First-principles data

Crystal  System  Functional  Work function [eV]
Ca2Au2Al  (100) thin film, ~15 Å thick, indexed on the ordered crystal's axes  vdW-DF-C09  2.22